{"compound": "chalcopyrite GaCuTe2", "method": "r²SCAN", "density [g/cm³]": 5.90, "energy above competing phases [meV/atom]": -36, "cohesive energy [eV/atom]": 3.16, "experimental value": "density 5.87 g/cm³ (chalcopyrite), cohesive energy 3.239 eV per atom (heat of atomization)"}
{"compound": "PtMg2Ca", "space_group": "Cmcm", "method": "r²SCAN", "formation energy [eV per atom]": -0.7}
{"compound": "InYTe3", "space_group": "Cmc21", "method": "rev-vdW-DF2", "volume [Å³ per atom]": 36}
{"compound": "Al2Ag2SeS3", "space_group": "C2", "system": "substitutional Pd on the Al site", "method": "r2SCAN, against HSE06's band edges", "defect's donor level, below the conduction-band bottom [eV]": 2.28, "defect's acceptor level, above the valence-band top [eV]": 1.37, "defect's deepest level, from the nearer band edge [eV]": 1.37}
{"compound": "Mg16Co15PdGe16", "space_group": "I-42m", "method": "r²SCAN", "bulk modulus [GPa]": 81}
{"compound": "Hf6C5N", "space_group": "C2/m", "system": "dilute Re solute", "method": "r²SCAN", "heat of solution of Re [eV]": 1.53, "heat of solution of Re at saturation [eV]": 1.66, "change of volume by one atom of Re [Å³]": -5.2}
{"compound": "AuSc", "space_group": "Pm-3m", "method": "r2SCAN with the RPA's correction", "mean energy of a set of vacancies with the RPA's correction [eV]": 1.36}
{"compound": "ordered Mg0.75Cd0.25Se", "space_group": "Pmn21", "method": "r²SCAN", "formation energy [eV per atom]": -1.3}
{"compound": "InGa2AlO6", "space_group": "P-1", "system": "(100) surface", "method": "r²SCAN", "ionization potential [eV]": 6.6}
{"compound": "ZnAg2GeTe4", "space_group": "I-42m", "method": "r²SCAN", "shear modulus [GPa]": 16, "Young's modulus [GPa]": 43}
{"compound": "(001) InNi2Nd surface", "space_group": "Pmma", "system": "spin-restricted", "method": "r²SCAN", "surface energy [J/m²]": 0.8}
{"compound": "V3TaC", "space_group": "C2/m", "method": "r²SCAN", "density [g/cm³]": 8.88, "energy above competing phases [meV/atom]": 115, "cohesive energy [eV/atom]": 6.21, "states at Fermi level [per eV per atom]": 0.73}
{"compound": "FeGa4", "space_group": "Im-3m", "system": "(110) surface", "method": "RPBE", "adsorption energy of N by RPBE [eV]": 0.63}
{"compound": "(101) Sc3Se2S2 surface", "space_group": "C2/m", "method": "r2SCAN+rVV10", "work function [eV]": 3.8}
{"compound": "Te2SO7", "space_group": "Pmn21", "method": "HSE", "computed band gap [eV]": 5.0}
{"compound": "Co16Ca3LiO32", "space_group": "P1", "method": "r2SCAN+U", "volume [Å³ per atom]": 11}
{"compound": "(110) Sn5Co3Si surface", "space_group": "C2/m", "method": "r²SCAN", "surface energy [J/m²]": 1.0}
{"compound": "Sc2GaP", "space_group": "Cmcm", "method": "r²SCAN", "energy of the cheapest swap of two unlike atoms [eV]": 3.33}
{"compound": "Cd3SiO5", "space_group": "P4/nmm", "method": "r²SCAN", "remark": "without LO-TO splitting", "highest zone-center phonon frequency [cm⁻¹]": 952}
{"compound": "(105) CdCu2SiS4 surface", "space_group": "I-42m", "method": "r²SCAN", "surface energy [J/m²]": 0.5}
{"compound": "GdCo3GaB", "space_group": "P6/mmm", "method": "r²SCAN", "elongation of the equilibrium shape": 1, "flatness of the equilibrium shape": 1.07, "mean surface energy of the equilibrium shape [J/m²]": 1.956, "formation energy of a 5 nm particle [eV per atom]": -0.181, "sphericity of the equilibrium shape": 0.96}
{"compound": "(211) WNaO3 surface", "space_group": "Pm-3m", "method": "r²SCAN", "surface energy [J/m²]": 1.4}
{"compound": "Al31BN32", "space_group": "P-43m", "method": "r²SCAN", "shear modulus [GPa]": 134, "Young's modulus [GPa]": 333}
{"compound": "HgNaGe", "space_group": "P21/c", "method": "r²SCAN", "shear modulus [GPa]": 16, "Young's modulus [GPa]": 41}
{"compound": "YNiB4", "space_group": "I4/mmm", "system": "(111) surface", "method": "r²SCAN", "remark": "on (111), nearest to Ni", "barrier to splitting gaseous H2 in r2SCAN [eV]": 0.18}
{"compound": "Sr5Si3", "space_group": "I4/mcm", "method": "r²SCAN", "bulk modulus [GPa]": 34}
{"compound": "(001) Cr5V4 surface", "space_group": "I4/mmm", "method": "RPBE", "adsorption energy of C by RPBE [eV]": -0.29, "adsorption energy of O by RPBE [eV]": -2.23, "adsorption energy of C less that of O by RPBE [eV]": 1.94}
{"compound": "Hf3GeN", "space_group": "Cmcm", "method": "GGA-PBEsol", "density [g/cm³]": 13.06, "energy above competing phases [meV/atom]": -31, "states at Fermi level [per eV per atom]": 0.40}
{"compound": "TlAlF4", "space_group": "P4/mbm", "system": "(001) surface", "method": "band alignment in G0W0 (on r2SCAN's bands)", "ionisation energy by G0W0 at the most stable face [eV]": 8.13, "electron affinity by G0W0 at the most stable face [eV]": 0.82}
{"compound": "BaSn3O4", "space_group": "P21/c", "method": "r2SCAN+rVV10", "density [g/cm³]": 5.58, "energy above competing phases [meV/atom]": 176, "cohesive energy [eV/atom]": 4.79}
{"compound": "TiNb3Sn2C2", "space_group": "P3m1", "method": "r²SCAN", "bulk modulus [GPa]": 150}
{"compound": "Cu3RuSi8P12", "space_group": "P1", "method": "r²SCAN", "density [g/cm³]": 3.44, "energy above competing phases [meV/atom]": 95, "cohesive energy [eV/atom]": 4.23}